Computed values

crystal	system	functional	distance from the Ge atom to its nearest neighbour, O (charge +2) [Å]	displacement of the Ge atom from the lattice site (charge +2) [Å]	distance from the Ge atom to its nearest neighbour, O (charge 0) [Å]	displacement of the Ge atom from the lattice site (charge 0) [Å]	distance from the Ge atom to its nearest neighbour, O (charge -2) [Å]	displacement of the Ge atom from the lattice site (charge -2) [Å]
zircon-type ZrSiO₄	Ge incorporated on the Zr sublattice	HSE06	1.85	0.50	1.92	0.32	2.24	0.01